Relaxed structures from a DFT study of atomic F adsorbed on Si-terminated C54-TiSi2(111) precovered with 13.2 F per nm²

They can include metastable forms and reference structures, such as a clean host or a free molecule. Learned potentials proposed many of the starting structures, and made any amorphous part.

A slab (F19Si48Ti24), relaxed in rev-vdW-DF2 with the first 30 atoms held:
91
Lattice="11.8869 0 0 -3.2621 11.4608 0 0 0 22.5" pbc="T T F"
Si 0.07 2.651 6
Si 6.014 2.651 6
Si 2.945 6.471 6
Si 8.889 6.471 6
Si -0.123 10.292 6
Si 5.82 10.292 6
Si 3.042 1.896 6.934
Si 8.986 1.896 6.934
Si -0.026 5.716 6.934
Si 5.917 5.716 6.934
Si 2.849 9.536 6.934
Si 8.792 9.536 6.934
Ti 5.072 0.384 7.256
Ti 11.016 0.384 7.256
Ti 2.004 4.204 7.256
Ti 7.947 4.204 7.256
Ti -1.065 8.024 7.256
Ti 4.879 8.024 7.256
Ti -0.968 3.448 8.19
Ti 4.975 3.448 8.19
Ti 1.907 7.269 8.19
Ti 7.85 7.269 8.19
Ti -1.162 11.089 8.19
Ti 4.782 11.089 8.19
Si 1.062 1.936 8.512
Si 7.005 1.936 8.512
Si 3.937 5.757 8.512
Si 9.88 5.757 8.512
Si 0.868 9.577 8.512
Si 6.812 9.577 8.512
Si 4.021 1.178 9.414
Si 9.956 1.205 9.425
Si 0.93 5.012 9.424
Si 6.884 5.02 9.417
Si -2.152 8.841 9.414
Si 3.834 8.858 9.418
Si 2.872 3.46 9.668
Si 8.844 3.462 9.711
Si -0.184 7.296 9.666
Si 5.761 7.264 9.658
Si 2.738 11.093 9.729
Si 8.628 11.11 9.661
Si 6.022 2.671 10.719
Si 2.952 6.503 10.732
Si 8.853 6.508 10.716
Si -0.119 10.315 10.728
Si 5.763 10.323 10.66
Si 0.002 2.657 10.783
Ti 2.004 1.129 10.962
Ti 7.976 1.159 11.033
Ti 4.877 4.931 10.987
Ti -1.082 4.97 10.999
Ti 1.832 8.787 10.992
Ti 7.731 8.782 10.961
Si 3.909 2.677 11.812
Si 0.844 6.516 11.83
Si -2.223 10.332 11.832
Si 6.762 6.526 11.891
Ti -1.204 8.013 11.937
Ti 4.808 8.055 11.905
Ti 4.953 0.327 11.979
Ti 10.855 0.286 11.965
Ti 1.865 4.167 11.965
Ti 7.787 4.195 11.969
Si 3.819 10.338 12.075
Si 9.905 2.714 12.155
Si 1.469 1.489 13.389
Si 7.268 1.612 13.421
Si 4.278 5.433 13.386
Si 10.175 5.495 13.401
Si 1.234 9.173 13.402
F 6.63 10.906 13.629
F 1.152 3.121 13.721
F 7.08 3.258 13.748
F 9.824 7.137 13.65
F 5.645 1.329 13.781
F 10.094 2.731 13.8
F 2.672 5.118 13.796
F 4.178 7.084 13.754
F -0.356 8.823 13.809
Si 6.052 9.321 13.841
F 1.035 10.806 13.774
F -0.012 0.899 13.88
F 8.631 5.06 13.861
F 7.45 8.674 14.342
F 2.372 1.13 14.659
F 5.019 4.906 14.702
F -0.834 5.223 14.706
F 1.997 8.653 14.704
F 7.932 1.096 14.775
F 5.216 9.486 15.194

A slab (F19Si48Ti24), relaxed in rev-vdW-DF2 with the first 30 atoms held:
91
Lattice="11.8869 0 0 -3.2621 11.4608 0 0 0 22.5" pbc="T T F"
Si 0.07 2.651 6
Si 6.014 2.651 6
Si 2.945 6.471 6
Si 8.889 6.471 6
Si -0.123 10.292 6
Si 5.82 10.292 6
Si 3.042 1.896 6.934
Si 8.986 1.896 6.934
Si -0.026 5.716 6.934
Si 5.917 5.716 6.934
Si 2.849 9.536 6.934
Si 8.792 9.536 6.934
Ti 5.072 0.384 7.256
Ti 11.016 0.384 7.256
Ti 2.004 4.204 7.256
Ti 7.947 4.204 7.256
Ti -1.065 8.024 7.256
Ti 4.879 8.024 7.256
Ti -0.968 3.448 8.19
Ti 4.975 3.448 8.19
Ti 1.907 7.269 8.19
Ti 7.85 7.269 8.19
Ti -1.162 11.089 8.19
Ti 4.782 11.089 8.19
Si 1.062 1.936 8.512
Si 7.005 1.936 8.512
Si 3.937 5.757 8.512
Si 9.88 5.757 8.512
Si 0.868 9.577 8.512
Si 6.812 9.577 8.512
Si 4.004 1.17 9.418
Si 9.947 1.217 9.404
Si 0.932 5.021 9.415
Si 6.878 5.027 9.422
Si -2.159 8.837 9.421
Si 3.836 8.857 9.421
Si 2.868 3.466 9.665
Si 8.831 3.474 9.671
Si -0.19 7.299 9.668
Si 5.77 7.264 9.671
Si 2.733 11.092 9.73
Si 8.619 11.121 9.669
Si 0.033 2.67 10.705
Si 6.023 2.672 10.714
Si 2.965 6.515 10.739
Si 8.853 6.488 10.73
Si -0.135 10.308 10.745
Si 5.8 10.34 10.676
Ti 2.001 1.12 10.996
Ti 7.968 1.157 10.999
Ti 4.874 4.931 10.99
Ti -1.072 4.962 10.989
Ti 7.726 8.749 10.972
Ti 1.831 8.791 10.994
Si 3.912 2.675 11.797
Si 0.851 6.517 11.821
Si -2.268 10.313 11.837
Si 6.77 6.494 11.926
Ti 4.835 8.064 11.916
Ti 4.949 0.314 11.992
Ti 10.865 0.358 11.97
Si 9.91 2.722 11.984
Ti 1.855 4.158 11.965
Ti 7.816 4.169 11.959
Ti -1.216 7.991 11.952
Si 3.842 10.348 12.069
Si 7.293 1.626 13.391
F 10.497 2 13.425
Si 4.276 5.435 13.394
Si 10.224 5.428 13.389
Si 1.226 9.149 13.405
Si 1.712 1.482 13.533
F 1.165 3.085 13.707
F 7.013 3.262 13.712
F 9.871 7.052 13.698
F 6.796 10.882 13.66
F 5.709 1.251 13.801
F 2.667 5.123 13.794
F 4.188 7.092 13.755
F -0.37 8.809 13.807
F 1.032 10.777 13.789
F 8.711 4.931 13.886
Si 6.112 9.334 13.855
F 0.617 0.67 14.408
F 7.442 8.596 14.407
F 2.954 1.552 14.558
F 8.05 1.194 14.727
F 5.008 4.915 14.715
F -0.769 5.071 14.666
F 1.979 8.611 14.707
F 5.242 9.571 15.177

A slab (F19Si48Ti24), relaxed in rev-vdW-DF2 with the first 30 atoms held:
91
Lattice="11.8869 0 0 -3.2621 11.4608 0 0 0 22.5" pbc="T T F"
Si 0.07 2.651 6
Si 6.014 2.651 6
Si 2.945 6.471 6
Si 8.889 6.471 6
Si -0.123 10.292 6
Si 5.82 10.292 6
Si 3.042 1.896 6.934
Si 8.986 1.896 6.934
Si -0.026 5.716 6.934
Si 5.917 5.716 6.934
Si 2.849 9.536 6.934
Si 8.792 9.536 6.934
Ti 5.072 0.384 7.256
Ti 11.016 0.384 7.256
Ti 2.004 4.204 7.256
Ti 7.947 4.204 7.256
Ti -1.065 8.024 7.256
Ti 4.879 8.024 7.256
Ti -0.968 3.448 8.19
Ti 4.975 3.448 8.19
Ti 1.907 7.269 8.19
Ti 7.85 7.269 8.19
Ti -1.162 11.089 8.19
Ti 4.782 11.089 8.19
Si 1.062 1.936 8.512
Si 7.005 1.936 8.512
Si 3.937 5.757 8.512
Si 9.88 5.757 8.512
Si 0.868 9.577 8.512
Si 6.812 9.577 8.512
Si 4.022 1.178 9.414
Si 9.956 1.205 9.425
Si 0.93 5.012 9.425
Si 6.884 5.02 9.417
Si -2.152 8.841 9.414
Si 3.834 8.858 9.419
Si 2.872 3.46 9.668
Si 8.844 3.462 9.711
Si -0.183 7.296 9.667
Si 5.761 7.265 9.658
Si 2.739 11.093 9.73
Si 8.628 11.11 9.661
Si 6.022 2.671 10.719
Si 2.952 6.503 10.732
Si 8.854 6.508 10.716
Si -0.119 10.315 10.728
Si 5.763 10.323 10.659
Si 0.003 2.657 10.783
Ti 2.004 1.129 10.962
Ti 7.976 1.159 11.032
Ti 4.876 4.931 10.987
Ti -1.081 4.971 11
Ti 1.833 8.788 10.993
Ti 7.731 8.782 10.962
Si 3.909 2.678 11.813
Si 0.844 6.517 11.832
Si -2.222 10.332 11.833
Si 6.761 6.524 11.889
Ti -1.204 8.013 11.937
Ti 4.808 8.055 11.905
Ti 4.953 0.328 11.979
Ti 10.854 0.284 11.966
Ti 1.865 4.167 11.965
Ti 7.787 4.194 11.969
Si 3.82 10.339 12.076
Si 9.905 2.714 12.155
Si 1.469 1.489 13.389
Si 7.269 1.611 13.421
Si 4.277 5.434 13.387
Si 10.175 5.495 13.401
Si 1.234 9.174 13.402
F 9.825 7.138 13.65
F 6.627 10.907 13.631
F 1.15 3.121 13.721
F 7.082 3.258 13.748
F 5.646 1.329 13.781
F 10.094 2.731 13.8
F 2.672 5.117 13.796
F 4.176 7.085 13.755
F -0.356 8.824 13.81
Si 6.046 9.323 13.842
F 1.034 10.807 13.774
F -0.012 0.898 13.88
F 8.631 5.062 13.861
F 7.447 8.673 14.335
F 2.373 1.132 14.659
F 5.019 4.907 14.701
F -0.834 5.223 14.706
F 1.998 8.656 14.706
F 7.931 1.095 14.775
F 5.215 9.482 15.198

A slab (F18Si48Ti24), relaxed in rev-vdW-DF2 with the first 30 atoms held:
90
Lattice="11.8869 0 0 -3.2621 11.4608 0 0 0 22.5" pbc="T T F"
Si 0.07 2.651 6
Si 6.014 2.651 6
Si 2.945 6.471 6
Si 8.889 6.471 6
Si -0.123 10.292 6
Si 5.82 10.292 6
Si 3.042 1.896 6.934
Si 8.986 1.896 6.934
Si -0.026 5.716 6.934
Si 5.917 5.716 6.934
Si 2.849 9.536 6.934
Si 8.792 9.536 6.934
Ti 5.072 0.384 7.256
Ti 11.016 0.384 7.256
Ti 2.004 4.204 7.256
Ti 7.947 4.204 7.256
Ti -1.065 8.024 7.256
Ti 4.879 8.024 7.256
Ti -0.968 3.448 8.19
Ti 4.975 3.448 8.19
Ti 1.907 7.269 8.19
Ti 7.85 7.269 8.19
Ti -1.162 11.089 8.19
Ti 4.782 11.089 8.19
Si 1.062 1.936 8.512
Si 7.005 1.936 8.512
Si 3.937 5.757 8.512
Si 9.88 5.757 8.512
Si 0.868 9.577 8.512
Si 6.812 9.577 8.512
Si 4.024 1.175 9.425
Si 9.965 1.199 9.43
Si 0.937 5.022 9.428
Si 6.888 5.023 9.422
Si -2.141 8.85 9.418
Si 3.833 8.853 9.424
Si 2.88 3.456 9.645
Si 8.851 3.461 9.715
Si -0.185 7.291 9.674
Si 5.767 7.267 9.669
Si 2.741 11.091 9.731
Si 8.646 11.104 9.684
Si 6.037 2.675 10.713
Si 2.935 6.501 10.712
Si 8.848 6.509 10.725
Si -0.153 10.308 10.713
Si 5.758 10.311 10.665
Si 0.003 2.659 10.82
Ti 2.008 1.15 11.002
Ti 7.981 1.154 11.034
Ti 4.872 4.932 10.985
Ti -1.076 4.975 11.008
Ti 1.823 8.799 10.998
Ti 7.742 8.788 10.964
Si 3.933 2.675 11.797
Ti 1.912 4.203 11.882
Si 0.838 6.529 11.858
Si 6.755 6.533 11.92
Ti -1.212 8.025 11.945
Ti 4.785 8.034 11.919
Si -2.217 10.357 11.922
Ti 4.95 0.328 11.969
Ti 10.829 0.278 11.968
Ti 7.79 4.199 11.971
Si 3.816 10.333 12.082
Si 9.899 2.712 12.162
Si 1.556 1.227 13.371
Si 7.268 1.611 13.417
Si 4.224 5.355 13.385
Si 10.182 5.496 13.402
Si 1.228 9.202 13.41
F 6.653 10.874 13.638
F 7.068 3.258 13.745
F 4.024 6.993 13.743
F 9.824 7.133 13.663
F 5.65 1.312 13.787
F 10.121 2.728 13.805
F 2.612 4.885 13.791
F -0.342 8.801 13.842
F 0.964 10.836 13.77
F 8.648 5.044 13.876
Si 6.032 9.294 13.865
F 0.035 0.97 13.967
F 7.42 8.636 14.382
F 2.351 1.449 14.742
F 4.955 4.863 14.718
F -0.808 5.215 14.698
F 2.022 8.738 14.716
F 7.944 1.105 14.77
F 5.199 9.5 15.215
